First-principles data

monoclinic HfO2 in P21/c, interstitial Ta, net spin 1 μB at charge +2 and 0 μB at charge +1; r²SCAN (remark: such values missed their lab check); structural relaxation energy of the q = +2 state from the atomic positions of the q = +1 state 0.74 eV; Huang–Rhys factor on the q = +2 potential energy surface, starting from the q = +1 structure 22; ħω_eff, charge state q = +2, along the +2/+1 configuration coordinate 25 meV; structural relaxation energy of the q = +1 state from the atomic positions of the q = +2 state 0.69 eV; Huang–Rhys factor on the q = +1 potential energy surface, starting from the q = +2 structure 20; ħω_eff, charge state q = +1, along the +2/+1 configuration coordinate 24 meV